First-principles data

With HSE06, we obtain for orthorhombic Cs3BrCl2 (space group Cmcm, orthorhombic) (remark: doubtful: it includes the strain energy of another functional's geometry) an E_mix (ref. CsCl and CsBr, both P63/mmc) of 3.438 meV atom⁻¹.